Computed values

alpha-cristobalite SiO2 (101) surface carrying 4.9 × 10¹⁴ single silanols/cm², band of the bend of OH bonded to Si (the highest in wavenumber of 3 such; one mode per cell) at the reacting site after the step Hf-O-H* + ZnEt2 → Hf-O-ZnEt* + C2H6 (earlier: HfCl4 binds at O-H and loses Cl as HCl, then H2O replaces the grafted group's Cl with OH, releasing HCl (three times)), lateral cell size 1.6 nm² / r²SCAN+rVV10 (remark: not checked against measurements; the product may have lower forms) / infrared intensity (per cell, field normal to the surface) 42 km/mol